| Compound | Case | Method | Distance between the Ru and O atoms whose bond is broken in the reaction [Å] | Mayer bond order (MBO) of the Ru–O bond cleaved during the reaction | Distance between the Al and C atoms whose bond is broken in the reaction [Å] | Mayer bond order (MBO) of the Al–C bond cleaved during the reaction | Ru-C bond distance (bond that forms during the reaction) [Å] | Ru-C Mayer bond order (bond formed by the reaction) |
|---|---|---|---|---|---|---|---|---|
| the reactant complex of the gas-phase ligand exchange Ru(acac)2(CO)2 + Al(CH3)3 → Ru(acac)(CH3)(CO)2 + Al(acac)(CH3)2 | singlet; acac: acetylacetonate | ωB97X-D3(BJ) | 2.06 | 0.72 | 1.97 | 1.08 | 3.82 | 0.00 |